DFT results

PtCuTe4 (space group P2/m) by vdW-DF2 -> calculated band gap 0.00 eV
ordered Cs0.25K0.25Rb0.5MgSb (space group I4mm) by RS-DDH -> calculated band gap 1.84 eV
ordered In0.5Ga0.5As0.75Sb0.25 (space group P3m1), under 1 GPa pressure by r2SCAN+D3(BJ)-ATM -> calculated band gap 0.00 eV
stannite Cu2ZnGeSe4 by HSE06 hybrid DFT -> calculated band gap 0.87 eV; vs experiment: Cu2ZnGeSe4 (phase not stated): band gap = 1.63 eV (direct)
ZnInGaHfN4 (space group Pm) by SCAN+rVV10 -> calculated band gap 0.74 eV
YO2 (space group Immm), using the LaO2 cell parameters by WC -> calculated band gap 2.93 eV
ordered Sc0.875Ga0.125N (space group Cmmm) by HSE06 hybrid DFT -> calculated band gap 1.33 eV
K3HF2 (space group P-3m1) by MS0 -> calculated band gap 4.26 eV